First-principles data

According to r²SCAN+rVV10, a neutral N atom on Si's site in Si(001)-(2×1):H at −3.0% in-plane strain (2.22 nm² cell) has a mean length of the N atom's bonds to the host (in the ninth atomic layer) of 1.83 Å and a mean length of the N atom's bonds to the host (in the top atomic layer, without that site's H) of 1.80 Å.